{"compound": "tetragonal Hf2 O9 Sr3 Zr1", "space_group": "P4/mmm", "system": "biaxial ε_∥ = -1.5%, (001) plane", "method": "DFT-r2SCAN", "strain normal to the (001) plane [%]": 0.693}